formula & space group & case & method & remark & net magnetic moment μ [μB per atom] \\
\hline
L21 TiMn2Ge & - & (110) face, film thickness 4.1 Å & DFT (PBEsol) & doubtful & 0.83 \\
Ca2V3O8 & C2/m & - & HSE06 hybrid DFT & - & 0.23 \\
CoPt5 & - & (110)-oriented film, ~8 Å thick ({100} of the parent cubic lattice), outermost Co replaced by Fe & HSE06 hybrid DFT & - & 0.70 \\
Nd2O2S & P-3m1, trigonal & (10-11) face, film thickness 6.0 Å & r2SCAN meta-GGA & doubtful: the cell isn't fully relaxed & 0.00 \\
PuOBr & P4/nmm & (100) surface, 8.1 Å film & HSE06 hybrid DFT & - & 1.67 \\
FeCoNi10 & C2/m & - & r2SCAN meta-GGA & doubtful: two programs disagree under PBEsol & 1.00 \\
Pt5Ni & - & (010)-oriented film, ≈12-Å-thick layer & r2SCAN meta-GGA & - & 0.34 \\
CsCo2S2 & I4/mmm, tetragonal & (100) face, film thickness 7.4 Å & r2SCAN meta-GGA & - & 0.65 \\
SmNi2Sb2 & P4/nmm & (100) surface, 4.4 Å film & DFT (PBEsol) & not the ground state & 1.13 \\
CsK2OsO4 & I-4m2, tetragonal & (100) face, film thickness 16.0 Å & DFT (PBEsol) & - & 0.12 \\
Co2Pd2Ni5 & C2/m, monoclinic & - & DFT (PBEsol) & - & 0.84 \\
ZrUS2Se2 & Pmn2_1, orthorhombic & - & DFT (PBEsol) & - & 0.32 \\
Cu2AgNi3O6 & C2/m, monoclinic & - & DFT-LDA & - & 0.19 \\
Y6CoBr10 & P-1, triclinic & (001) face, film thickness 8.4 Å & GAM & - & 0.06 \\
LaMn6Sn4Ge2 & P6/mmm & (10-11) surface, 12.2 Å film & DFT (PBEsol) & - & 1.07 \\
NdOBr & P4/nmm & - & r2SCAN meta-GGA & - & 1.00 \\
AmOCl & P4/nmm, tetragonal & (100) face, film thickness 9.9 Å & PBEsol+SOC & - & 1.88 \\
UHg2 & P6/mmm & (10-10) surface, 8.8 Å film & HSE06 hybrid DFT & - & 1.22 \\
Mn2TiSe4 & Cm, monoclinic & (010) face, film thickness 8.7 Å & r2SCAN meta-GGA & - & 1.43 \\
VCo3Ga2 & P4/mmm, tetragonal & (110) face, film thickness 3.8 Å & DFT (PBEsol) & doubtful & 0.21 \\
CrZrTaC3 & Imm2, orthorhombic & - & r²SCAN+rVV10 & - & 0.42 \\
Zr6Fe7 & R-3m, rhombohedral & (10-11) face, film thickness 4.2 Å & DFT (PBEsol) & - & 0.80 \\
MnBiS2Cl & Pnma, orthorhombic & - & TASK & not the ground state & 1.00 \\
RaMnSbF & P4/nmm, tetragonal & - & r2SCAN meta-GGA & not the ground state & 1.14 \\
Mo6CoRh & Pm-3, cubic & - & SCAN & - & 0.33 \\
Fe2Co3 & - & (0001) film, about 10 Å thick ({111} on the underlying cubic axes) & DFT-LDA & not the ground state & 1.76 \\
CrIr & P4/mmm & (101) surface, 10.7 Å film & DFT (PBEsol) & doubtful & 0.15 \\
Mn3P & Cmcm, orthorhombic & (001) face, film thickness 5.2 Å & DFT (PBEsol) & not the ground state; doubtful & 1.21 \\
SrMnPdAs2 & I-4m2, tetragonal & (100) face, film thickness 4.2 Å & HSEsol & - & 0.70 \\
Fe6PtPdNi2 & P4mm, tetragonal & (110) face, film thickness 5.6 Å & AM05 & - & 1.97 \\
UCoAl & P-62m & (10-10) surface, 16.7 Å film & DFT (PBEsol) & doubtful & 0.39 \\
Rb4TiVF10 & C2/m, monoclinic & - & GAM & - & 0.19 \\